At the DFT-PBEsol level, randomly distributed substitutional Si on Zr sites in Zr2Si [I4/mcm, tetragonal] (6.2 per 100 lattice sites, or 9% of the Zr sites) shows a minimum Si–Si nearest-neighbor distance of 2.50 Å, a shortest Si–Zr distance of 2.69 Å and a minimum Zr–Zr nearest-neighbor distance of 2.84 Å. At the DFT-PBEsol level, randomly distributed Si vacancies in Ti5Si3 [P6_3/mcm, hexagonal] (6.2 per 100 lattice sites, or 17% of the Si sites, begun with parallel moments) (remark: relaxed without spin) shows a minimum Si–Si nearest-neighbor distance of 2.77 Å, a shortest Si–Ti distance of 2.47 Å and a minimum Ti–Ti nearest-neighbor distance of 2.40 Å.